compound & system & functional & E_mix (reference: Hf4S3Se5 and Hf4S3Te5 sheets of the same type) [meV/atom] \\
\hline
ordered HfS0.75Te0.25Se & atomically thin sheet & SevenNet-l3i5 (machine-learned potential) & -3.080 \\